First-principles data

stack of monoclinic HfO2(010) between TiN(001) electrodes with 3.7 more O per nm² by r2SCAN meta-GGA (remark: one small model of the interface) -> number of Bader electrons gained by the electrode per interface area -4.36 per nm²